RPBE on rescaled r²SCAN geometries gives one Br atom captured by the Si monovacancy in CoSi (P2₁3) (remark: not checked against measurements; the small cell strains the interstitial, raising its energy) a common logarithm of the vacancy content per matrix atom that puts half of the Br in Br–vacancy complexes at 100 °C of -100.0, a common logarithm of the vacancy content per matrix atom that puts half of the Br in Br–vacancy complexes at 400 °C of -55.5 and a common logarithm of the vacancy content per matrix atom that puts half of the Br in Br–vacancy complexes at 800 °C of -34.8.